Computed values

When Mg on Zr's site next to a vacancy of O in monoclinic ZrO2 (space group P21/c) (charge +1, spin 1/2, on the O site with 3 Zr at a mean 2.09 Å, about C1 symmetry, nucleus: Zr with 7 O at 2.03 to 2.27 Å, 2.21 Å from the atom with the most spin) is calculated with PBEsol on HSE06 geometries (remark: this charge is never the stable one; the isotropic part lacks core polarization), the anisotropic component (A∥ − A_iso)/2 of the ⁹¹Zr hyperfine tensor is 0.19 MHz.
When the Cr_Hf defect in ordered Hf0.5Zr0.5O2 (space group Pc) (polar orthorhombic phase, Hf and Zr in alternate (001) planes, charge 0, spin 1, about C1 symmetry, nucleus: Zr with 7 O at 2.04 to 2.33 Å, 3.34 Å from the atom with the most spin) is calculated with PBEsol on HSE06 geometries (remark: hardly checked against measurements for such a metal; the isotropic part lacks core polarization), the anisotropic component (A∥ − A_iso)/2 of the ⁹¹Zr hyperfine tensor is -0.60 MHz.